DFT results

## electron-induced heterolytic cleavage Al(GeH3)Cl2 → Al(GeH3)Cl⁺ + Cl⁻ in the gas phase
ωB97M-V//ωB97X-D3(BJ) results
remark: not checked against measurements
thermochemical threshold at 0 K: 8.13 eV

## reaction O2* → 2 O* on Al-terminated RuAl(100) precovered with 16.7 O per nm², lateral cell area: 1.07 nm²
harmonic transition-state theory on r²SCAN+rVV10//rev-vdW-DF2 results
remark: the same calculation in rev-vdW-DF2 missed its lab check on clean surfaces' barriers; the surface itself rearranges; the layer rearranges into a lower form than its reference; the layer has a lower arrangement that the search missed; the barrier may be too high, as the path starts above the reactants' lowest state; counts from the reactant's rearranged layer; the top may be too high, as its layer is in a higher form than the reactant's; no saddle was found on the path
log₁₀(k_−1/s⁻¹), reverse step, per site with θ = 1 for each reacting adsorbate, T = 300 °C: -64.1

## reactant-complex minimum on the gas-phase potential energy surface for MoF6 + Si(NH2)4 → Mo(NH2)F5 + SiF(NH2)3, singlet; second reactant: a molecular model of an amino group; surface modeled: silicon nitride
PBE0-D3(BJ)//ωB97X-D3(BJ) results
remark: not checked against measurements
enthalpy relative to the separated reactants at 298 K: -57.4 kJ mol⁻¹

## gaseous GeCl3(NC4H8)⁺, doublet, cation of: trichloro(pyrrolidino)germane
ωB97X-D3(BJ) results
q_Hirshfeld(Ge): 0.50 e
per-atom Cl Hirshfeld charge: -0.03 e
Hirshfeld charge on the pyrrolidino ligand: 0.58 e
Hirshfeld atomic spin population of germanium: 0.03
Hirshfeld ρs per Cl atom: 0.00
Hirshfeld spin population on the pyrrolidino ligand: 0.95

## the reaction Ta(NH2)Cl* → Ta(HCl)(NH)* on N-terminated ε-TaN(10-11)
rev-vdW-DF2 results
remark: this method missed its lab check
activation energy from the adsorbed reactant: 2.92 eV

## Na_Mo defect in a free-standing 2H-MoS2 monolayer
r²SCAN+rVV10+SOC results
remark: such values missed their lab check
ε(1+/0) − Ev: 0.00 eV
Ec − ε(1+/0): 1.73 eV
(+1/0) charge transition level relative to the vacuum level: -6.12 eV
ε(0/1−) − Ev: 0.88 eV
Ec − ε(0/1−): 0.85 eV
(0/-1) charge transition level relative to the vacuum level: -5.25 eV

## substrate-free 1L 2H-MoTe2 containing an intralayer Te interstitial
hybrid DFT (HSE06) results
q at EF = E_VBM + Eg/2: 0.00 e
highest thermodynamically stable charge state: 1 e
lower limit of the stable charge-state range: -1 e

## clean monoclinic HfO2(001) surface, surface Hf atom (bonded to 6 O, and to S of the adsorbate; 1.0 Å below the adsorbate-free surface's top heavy atom) beside reacted EtSH (split into C2H5S (on Hf) and H (on O)), adsorbed at a surface density of 0.95 × 10¹⁴ per cm²
PBEsol ΔSCF on r²SCAN+rVV10 geometries results
remark: its lab check passed, but had no case like this; the surface is metastable, as it has a lower form; other products may be lower; less sure for a transition metal in a compound
Hf 4f7/2 binding energy shift relative to the substrate peak: 0.15 eV

## β-Si3N4 in P63/m, P on N's site, 6h N site, charge +1, 1 unpaired electron, no free-carrier scattering, 1e20 defects/cm³
HSE06 (partly with r²SCAN force constants) + T-matrix and Boltzmann transport results
remark: the same calculation in r2SCAN missed its lab check on dopants that give free carriers; the defect's scattering is probably a little low; leaves out scattering by the defect's spin or reorientation; this method makes the pure crystal's conductivity far too high
in-plane (⊥ c) lattice thermal conductivity at 300 K: 58.4 W m⁻¹ K⁻¹
κL ∥ c at 300 K: 110 W m⁻¹ K⁻¹

## CH2NC* dissociation into CH2* and CN* on the Co/Si-terminated CoSi(100) surface
r²SCAN+rVV10//rev-vdW-DF2 results
remark: the same calculation in rev-vdW-DF2 missed its lab check; the slab's lower magnetic state isn't used
activation energy from the adsorbed reactant: 1.06 eV

## a-InGaZnO (In:Ga:Zn = 10:1:1), O vacancy (charge +1; the missing O was bonded to 3 In and 1 Ga; nearest metals Ga at 1.9 Å, In at 2.3 Å, In at 2.5 Å, In at 2.8 Å and In at 3.5 Å)
DFT (r2SCAN) results
remark: not checked against measurements; a learned potential made the glass; this form is never the stable one in HSE06
second-moment width √M2 of the full In, Ga and H ESR hyperfine envelope: 59.3 mT
standard deviation of the full EPR spectrum due to In, Ga and H hyperfine splittings excluding the largest-contributing nucleus: 28.1 mT
spin participation ratio (as a fraction of a cell of about 180 atoms): 0.053

## solid W(C4H6)(C5H5)(allyl) (C4H6 has SMILES C=CC=C), hypothetical P21/c molecular crystal with 4 formula units in the primitive cell, packing taken from the Mo analog
rev-vdW-DF2 results
remark: this method missed its lab check on differences between like compounds; this functional's sublimation energies depend on the pseudopotentials
ΔE_sub (static, no vibrations): 97.1 kJ mol⁻¹
enthalpy of sublimation at 298 K, estimated as the static sublimation energy minus 2RT: 92.2 kJ mol⁻¹
E_coh (relative to isolated molecules at the in-crystal geometry): 104.7 kJ mol⁻¹
energy change on relaxing an isolated molecule from its crystal geometry: -7.5 kJ mol⁻¹